DFT results

Compound	Symmetry	Case	Functional	Remark	Result
Ta4Nb4Co	#139	-	DFT (LDA)	doubtful: it includes the strain energy of another functional's geometry	formation enthalpy 0.01 eV/atom
Mg3Cd3Se4Te2	P1	neutral Te vacancy (next to 2 Cd and 2 Mg), 24-atom cell, from the pure elements	PET-OMat-S (machine-learned potential)	-	formation energy 2.33 eV